| Formula | Case | Theory | Remark | Bader charge of Hf (ground state) [e] | Bader charge of Hf (with the core hole, counting its charge) [e] |
|---|---|---|---|---|---|
| hydroxylated m-HfO2(001) at a bridging OH coverage of 7.6 nm⁻² | surface Hf atom (bonded to 6 O, and to N of the adsorbate; 1.2 Å below the adsorbate-free surface's top heavy atom) beside intact adsorbed NF3, adsorbed at an areal density of 0.95/nm² | r2SCAN on r2SCAN+rVV10 geometries | at best metastable, as a reacted form is lower | 2.61 | 2.76 |